r²SCAN gives the (011) surface of GdMnNiCu3 (Amm2) an E_surf of 1.46 J/m^2.
r²SCAN predicts that the (10-10) facet of RhB (rhodium monoboride) (No. 187) has an E_surf of 1.73 J/m^2.